Computed values

According to HSE06 on r²SCAN geometries, one impact of a neutral 25 eV Ar atom on Si(111) surface terminated by one H per top-layer Si, after replacement of 5.2 per nm² of the H by Br (along the normal, straight-in line passing 0.73 Å from Br (z = +2.2 Å) and 0.72 Å from Si (z = 0), z from the top, slab at 0 K, when the projectile feels its largest force) (remark: not checked against measurements; one trajectory, not a mean) has a potential energy (relative to the slab at rest and the projectile far away) of 14.75 eV. At the PBEsol level, the band of the N-C stretch of CH3 bonded to N (mixed with the N-C stretch of CH2 bonded to C and N; C-C stretch of CH3 bonded to C; the higher in wavenumber of 2 such; one mode per cell) at the reacting site after the step N-H* + Hf(NEtMe)4 → N-Hf(NEtMe)3* + HNEtMe on α-cristobalite SiO2(101) surface with 4.9 NH2/nm² (A_cell = 1.6 nm²) (remark: such values missed their lab check in r2SCAN+rVV10; one of several forms of this termination; the product may have lower forms) shows a harmonic wavenumber of 1133 cm-1. At the RPBE level, Ni3Si in Pm-3m (L12 structure, in tension along [110], other stresses relaxed) (remark: past the first instability in r2SCAN) shows a true tensile stress (at 5% tensile strain) of 9.72 GPa, a true tensile stress (at 7.5% tensile strain) of 12.1 GPa, a true tensile stress (at 8.8% tensile strain) of 12.7 GPa, a true tensile stress (at 10% tensile strain) of 12.8 GPa, a true tensile stress (at 11.2% tensile strain) of 12.6 GPa and a true tensile stress (at 12.5% tensile strain) of 12.0 GPa. At the r²SCAN+rVV10 level, the reaction Ti* + Hdmae(g) → Ti(dmae)* + H* (on O) (dmae = 2-dimethylaminoethoxide) at a top Ti atom (originally bonded to 5 O) on clean rutile TiO2(110) surface (A = 1.15 nm² per surface cell) (remark: not checked against measurements; sensitive to the slab's thickness) shows a reaction energy of the ligand's uptake of -2.29 eV. At the transition-state theory with Eckart tunneling on ωB97M-V//ωB97X-D3(BJ) level, the gas-phase abstraction AlH(CH3)2 + CF3 → AlH(CH2)(CH3) + CHF3 shows a log10 of the rate constant in cm³ molecule⁻¹ s⁻¹ (100 °C, high-pressure limit) of -17.9, a log10 of the rate constant in cm³ molecule⁻¹ s⁻¹ (200 °C, high-pressure limit) of -17.2, a log10 of the rate constant in cm³ molecule⁻¹ s⁻¹ (300 °C, high-pressure limit) of -16.7 and a log10 of the rate constant in cm³ molecule⁻¹ s⁻¹ (400 °C, high-pressure limit) of -16.3. At the PBEsol level, a (111)-stacked superlattice of perovskite-structured SrTiO3 and CaZrO3 (2/2 period, free-standing, rhombohedral R3, a_pc ≤ b_pc ≤ c_pc) (remark: the same calculation in r2SCAN+rVV10 missed its lab check; the cell is polar, so this may be a frozen ferroelectric's response; omits the quantum motion that keeps real SrTiO3 non-polar) shows a soft-mode frequency along b of 187 cm-1, a soft-mode frequency along c of 187 cm-1 and a soft-mode share of the ionic permittivity along c of 0.11. According to transition-state theory with Eckart tunneling on CCSD(T)//ωB97X-D3(BJ), the bimolecular gas-phase abstraction step Br + SiH2Cl2 → SiHCl2 + HBr (remark: this method's rates of abstraction were about tenfold off measurements; its basis overbinds saddles with such heavy atoms, so the barrier is probably too low) has a log10 of the rate constant in cm³ molecule⁻¹ s⁻¹ (100 °C, high-pressure limit) of -13.2, a log10 of the rate constant in cm³ molecule⁻¹ s⁻¹ (200 °C, high-pressure limit) of -12.6, a log10 of the rate constant in cm³ molecule⁻¹ s⁻¹ (300 °C, high-pressure limit) of -12.1 and a log10 of the rate constant in cm³ molecule⁻¹ s⁻¹ (400 °C, high-pressure limit) of -11.8. At the PBEsol on HSE06 geometries level, Ru substituting for Al in α-alumina in R-3c, rhombohedral (charge -2, spin 1/2, about C1 symmetry, nucleus: O with 3 Al at 1.79 to 1.95 Å and 1 Ru at 2.14 Å, 2.14 Å from the atom with the most spin, mean of 2 alike) (remark: this charge is never the stable one) shows an isotropic ¹⁷O hyperfine coupling a of -3.70 MHz, an axial ¹⁷O hyperfine coupling b (A∥ = a + 2b) of -1.56 MHz, a quadrupole coupling eQVzz/h of ¹⁷O of 2.22 MHz and a net spin on the atom (in its Voronoi cell) of 0.006 electrons. According to r²SCAN-D4//ωB97X-D3(BJ), the gas-phase dissociation MgCp(CF3) → MgCp + CF3 (remark: not checked against measurements) has a bond dissociation energy at 0 K of 2.69 eV. At the ωB97X-D3(BJ) level, the silyl-transfer reaction CuI + Si2Cl6 → Cu(SiCl3) + SiCl3I in the gas phase shows a Cu-I distance (reacting bond in the first reactant) of 2.37 Å, a Cu-I Mayer bond order (reacting bond in the first reactant) of 1.04, a Hirshfeld charge on the Cu in the first reactant of 0.36 e, a Si-Si distance (reacting bond in the second reactant) of 2.31 Å, a Si-Si Mayer bond order (reacting bond in the second reactant) of 0.90 and a Hirshfeld charge on the Si at the reaction site in the second reactant of 0.24 e. At the optB88-vdW on rev-vdW-DF2 geometries level, an ordered monolayer of the phosphonic acid C11H26NO3P (R-PO(OH)2 → RPO3H* + ½ H2, R = 11-aminoundecyl) on clean nickel (111) surface (remark: this kind of calculation missed its lab check) shows a packing density with the lowest energy per molecule (out of 3.21, 3.85 and 4.81) of 4.81 molecules/nm². According to r²SCAN on r²SCAN+rVV10 geometries, intact adsorbed InMe3 on β-Si3N4(0001) surface with 6.0 OH and 6.0 NH groups per nm² (surface coverage 0.67 nm⁻²) (remark: the surface is metastable, as it has a lower form) has a shift of the vacuum level by the adsorbate (relative to the adsorbate-free surface) of -0.21 eV.